DFT results

monoclinic CuHgCl4 (P21/c) by r²SCAN+rVV10 (remark: the magnetic order is undecided) → maximum magnetic moment on an individual atom 0.57 Bohr magnetons, saturation magnetization 0.09 T, energy advantage of parallel spin alignment over the best alternative arrangement 3 meV per magnetic atom
PbZrO3 (R3c) by r²SCAN → formation energy -2.71 eV per atom
orthorhombic Mo2Mn4Ga3C3 (Cmcm) by r²SCAN → ρ 7.38 g/cm^3, E_coh per atom 4.77 eV per atom, electronic density of states at the Fermi level N(E_F) 0.358 per eV per atom
calcite-type barium carbonate by DD-r²SCANH with spin-orbit coupling → bandgap difference (lowest direct − fundamental, DD-r2SCANH) 0.00 eV
TiGeRuO6 (P21/c) by r²SCAN → ρ 5.84 g/cm^3, decomposition energy (negative if stable) 15 meV per atom, E_coh per atom 5.64 eV per atom
orthorhombic SrAl3B (Amm2) by r²SCAN → V/N 19.6 Å³ per atom
β-ZnP2 (P21/c) by LAK → formation energy -0.39 eV per atom [measured: ZnP2 (phase not stated): formation enthalpy = -101.7 kJ/mol (298 K, relative to white phosphorus)]
ZrFe5Ge (P63/mmc) by r²SCAN → ρ 7.63 g/cm^3, decomposition energy (negative if stable) 338 meV per atom, E_coh per atom 4.63 eV per atom, electronic density of states at the Fermi level N(E_F) 0.62 per eV per atom
monoclinic HfMo2O5 (P21/c) by r²SCAN → magnetic moment per atom 0.00 μB/atom
CuGaO (C2/m) by r²SCAN → decomposition energy (negative if stable) 46 meV per atom
cubic FeCo2Zn (Fm-3m) by PBEsol → ρ 9.00 g/cm^3, decomposition energy (negative if stable) 20 meV per atom, electronic density of states at the Fermi level N(E_F) 0.76 per eV per atom
ZnScO2 (P3) by r²SCAN → formation energy -2.69 eV per atom